Computed values

Q: What does r2SCAN give for BaCaRh4 (space group F-43m)?
A: The CIE 1976 lightness is 85, the CIELAB a* (+ red, − green) is -3, the CIELAB b* is 20 and the metric chroma C*_ab is 20.

Task: estimate the r2SCAN+rVV10 result for Y6AgTe5 (space group C2/m).
Answer: product of resistivity and electron mean free path along the least favourable axis 42.6 ×10⁻¹⁶ Ω m²